Formula	System	Theory	Remark	Initial-state indium 1s core-electron binding energy minus its mean value in the film without defects [eV]	Initial-state ΔBE(In 1s) vs. the same atom without the defect [eV]
amorphous InGaZnO4 (cooled at 3 K/ps)	In atom (bonded to 6 O; 2.58 Å from the defect) at interstitial H (charge +1; as a hydroxyl; nearest metals In at 2.6 Å, Zn at 2.6 Å, In at 2.6 Å, Ga at 2.7 Å and Zn at 2.9 Å)	r2SCAN	not checked against measurements; a learned potential made the glass; includes a lasting rearrangement of the glass; without the cell's charged background, about 0.2 eV higher per unit of positive charge; with the core hole its sign may differ	0.38	0.13